Simulation summary

When lead manganese oxide (Pb2MnO4) in #114 is calculated with r²SCAN+U, the magnetic moment is 0.00 μB/atom.
We ran r²SCAN+rVV10 on In4Bi3 intermetallic in #220 and found that its magnetic moment is 0.00 μB/atom.
We ran r2SCAN meta-GGA on NaAgIn2Se2S2 in R-3m and found that its magnetic moment is 0.00 μB/atom.
We ran DFT (PBEsol) on Ba6NiIn2 intermetallic in #189 and found that its magnetic moment is 0.00 μB/atom.
When lithium calcium bromide (LiCaBr5) in #62 is calculated with r2SCAN meta-GGA, the magnetic moment is 0.00 μB/atom.
We ran r2SCAN meta-GGA on Sr3YO4 in I4/mmm and found that its magnetic moment is 0.00 μB/atom.
When monoclinic double perovskite La2MgHfO6 is calculated with r2SCAN meta-GGA, the magnetic moment is 0.00 μB/atom.
We ran r²SCAN+rVV10 on Cs3Rb5(SH)4I4 in #160 and found that its magnetic moment is 0.00 μB/atom.
When MgHg2ZnTe4 in I-42m is calculated with r²SCAN+rVV10, the magnetic moment is 0.00 μB/atom.
We ran r²SCAN+U on lanthanum copper oxide (LaCuO3) in #73 and found that its magnetic moment is 0.00 μB/atom.
When KBaGeNbO6 in #216 is calculated with r2SCAN meta-GGA, the magnetic moment is 0.00 μB/atom.
When Pb8Ti8O23 in Pm is calculated with r²SCAN+U, the magnetic moment is 0.00 μB/atom.
We ran r²SCAN+D4 on CdZrTe2I2 in #164 and found that its magnetic moment is 0.00 μB/atom.
When BaGeAs2 in #122 is calculated with HSE06+D3, the magnetic moment is 0.00 μB/atom.
We ran r2SCAN meta-GGA on KAgZn2As2Se6 in #23 and found that its magnetic moment is 0.00 μB/atom.
We ran r2SCAN meta-GGA on ordered W0.8125Mo0.1875 in #38 and found that its magnetic moment is 0.00 μB/atom.
We ran DFT (PBEsol) on NbAl2 intermetallic in #139 and found that its magnetic moment is 0.00 μB/atom.
When Si2Te3 in C2/m is calculated with HSE06 hybrid DFT, the magnetic moment is 0.00 μB/atom.
When Ra3TeO6 in P21/c is calculated with r2SCAN meta-GGA, the magnetic moment is 0.00 μB/atom.
When YBC5 in #38 is calculated with r2SCAN meta-GGA, the magnetic moment is 0.00 μB/atom.
We ran r²SCAN+U on lithium manganese fluoride (Li2MnF6) in #146 (remark: the magnetic order is undecided) and found that its magnetic moment is 0.33 μB/atom.
When ordered Hf0.75Ti0.25Ru in #229 is calculated with r2SCAN meta-GGA, the magnetic moment is 0.00 μB/atom.
We ran r²SCANh on cobalt gold oxide (CoAuO2) in #194 and found that its magnetic moment is 0.00 μB/atom.
We ran HSE06 hybrid DFT on magnesium beryllium oxide (MgBe2O3) in #36 and found that its magnetic moment is 0.00 μB/atom.
We ran r²SCAN+rVV10 on strontium palladium oxide (Sr3PdO4) in #62 and found that its magnetic moment is 0.00 μB/atom.
We ran r2SCAN meta-GGA on Bi8SiF6 in #107 and found that its magnetic moment is 0.00 μB/atom.
We ran r2SCAN meta-GGA on calcium cobalt oxide (CaCo2O4) in #10 and found that its magnetic moment is 0.00 μB/atom.
When Na2Sn2Br3Cl3 in #146 is calculated with r²SCAN+rVV10, the magnetic moment is 0.00 μB/atom.
We ran r²SCAN+rVV10 on Cu2In2Te3I2 in #5 and found that its magnetic moment is 0.00 μB/atom.
We ran r²SCAN+U on silver copper oxide (AgCuO2) in #10 and found that its magnetic moment is 0.00 μB/atom.
When ordered Mg2.75Hg0.25As2 in #9 is calculated with r²SCAN+rVV10, the magnetic moment is 0.00 μB/atom.
When Zn2Si5O12 in P21 is calculated with r2SCAN meta-GGA, the magnetic moment is 0.00 μB/atom.